Calculated properties

Within HSE, a (112̄0)-oriented CuPt-ordered InGaSb₂ surface (slab thickness = 8.9 Å) is found to have an electron affinity χ of 3.68 eV.

a (110)-oriented Pb₂SSe surface (P4/mmm) (slab thickness = 12.0 Å) was studied in GGA-PBEsol, where its IP equals 4.42 eV.

a (101)-oriented RuNi surface (P4/mmm) (slab thickness = 8.5 Å) was studied in GGA-PBE, where its N(E) within ~0.2 eV of E_F equals 1.497 states/eV per atom.

Within GGA-PBE, the (101) surface of Cu2TlTe2 (I4/mmm) (7.8 Å film) is found to have a N(E) within ~0.2 eV of E_F of 0.417 states/eV per atom.

Within PET-OMat-S (machine-learned potential), a (101̄0)-oriented PdNi surface (R3̄m) (slab thickness = 6.1 Å) is found to have a surface energy σ of 1.66 J/m2.

A sheet of 3R-Nb₂CS₂ (layer number N = 1) was studied in rev-vdW-DF2, where its energy of cleavage equals 0.40 J/m2.

The (111) facet of thallium hexachlorostannate (Tl₂SnCl₆) (Fm3̄m) (slab thickness = 17.8 Å) was studied in HSE06@PBE, where its IP equals 8.28 eV.

Within rSCAN, Ti₃VWSi₃ (P6₃22) (remark: doubtful: it includes the strain energy of another functional's geometry) is found to have an energy relative to the composition-weighted average of Ti₃V₂Si₃ and Ti₃W₂Si₃ in their P63/mcm forms of -15.84 meV per atom.

A neutral O interstitial in α-tantalum (32-atom supercell) was studied in GGA-PBE, where its maximum change in position of a host atom equals 0.366 Å.

a (111)-oriented bcc iron surface (Im3̄m) (slab thickness = 4.1 Å) was studied in GGA-PBEsol, where its N(E) within ~0.2 eV of E_F equals 1.033 states/eV per atom, its degree of spin polarisation around E_F equals -39.12 % and its largest local magnetic moment (spin contribution) equals 2.882 μB.

Within WC, YRh2 (Fd-3m) is found to have a N(E) within ~0.4 eV of E_F of 0.693 states/eV per atom.

Within PET-OMat-S (machine-learned potential), PtNiSi₂ (Pmc2₁) is found to have a V/N of 13.7 Å^3/atom.

Within rVV10, Sn2Ge2TeS5 (P21) is found to have an energy relative to the composition-weighted average of SnGeS₃ and SnGeTe₃ in their P21/c forms of 28.31 meV per atom.

A sheet of Ta₃Te₂S₄ was studied in LDA, where its N(E) within ~0.4 eV of E_F equals 0.477 states/eV per atom.

ScTi3N4 (Pm-3m) was studied in GGA-PBEsol, where its N(E) within ~0.4 eV of E_F equals 0.376 states/eV per atom.

B1 scandium antimonide was studied in GGA-PBE, where its lattice constant a equals 5.890 Å, its crystallographic density D_x equals 5.418 g/cc, its avg. NN distance r_NN equals 2.945 Å and its shortest interatomic distance equals 2.945 Å. As measured, it has a = 5.859 Å (NaCl type).